Calculated properties

Crystal & Symmetry & Method & Result \\
\hline
Li4CuNi3O8 & C2/m & r²SCAN+U & hole eff. mass (20° from bc-plane normal) 0.93 mₑ; m*$_{h}$,b 2.2 mₑ; m$_{h}$ at 20° to [001] 4.2 mₑ \\
SrMgSi$_{2}$P$_{4}$ & I$\bar{4}$ & DFT-r2SCAN & m$_{h}$ (∥ ab) 1.4 mₑ; hole mass parallel to the c-axis 0.46 mₑ \\
monoclinic HoP$_{5}$O$_{14}$ & C2/c & DFT-r2SCAN & hole effective mass m$_{h}$* normal to the (001) plane 4.0 mₑ; a-axis hole mass m$_{h}$,a 11 mₑ; m*$_{h}$,b 17 mₑ \\
TlPb$_{3}$Br$_{7}$ & C2/m & r²SCAN+rVV10 & m*$_{h}$,b 0.61 mₑ; hole effective mass at 21° from [101] 1.8 mₑ; hole effective mass at 5° from [10$\bar{1}$] 3.0 mₑ \\